Within ωB97M-V/SMD//B3LYP-D4 with no outer waters, [Ca(C2H5O7P2)(H2O)6]⁻ in aqueous solution (distorted capped trigonal prismatic, singlet, ligand bound by 1 phosphoryl O, protonated at alcohol O and phosphoryl O; ligand, in any protonation state: 1-hydroxyethane-1,1-diphosphonate) is found to have a Ca partial atomic charge (IAO) of 1.75 e, an IAO charge on the 1-hydroxyethane-1,1-diphosphonate ligand of -2.63 e, a mean net charge per inner-sphere water molecule in the intrinsic atomic orbital basis of -0.02 e and a partial charge on the most positive H atom from intrinsic atomic orbital analysis of 0.426 e.